First-principles data

r²SCAN gives the (100) face of SrLa2Sn2 [P4/mbm] (13.5 Å thick film) a mean nearest-neighbour (NN) spacing of 3.253 angstrom, a geometric slab thickness excluding atomic radii of 11.86 angstrom and a shortest interatomic distance of 3.145 angstrom.

GGA-PBEsol predicts that a neutral H interstitial in Nb2WMoSi8 [Cmm2] (supercell size: 36 atoms) has a density of states N(E) averaged over approximately EF ± 0.4 eV of 0.254 states/eV per atom.

r²SCAN predicts that RbIO2F2 [Pca21] has a computed largest spacing between adjacent energy levels near the Fermi level of 4.748 eV and a computed energy separation between the highest filled and lowest empty states of 4.748 eV.

SevenNet-0 (machine-learned potential) predicts that a Pb-for-Sb substitution in Sc4SbS3 [P63/mmc] (1 out of 6) has a substitutional energy of 0.8 eV.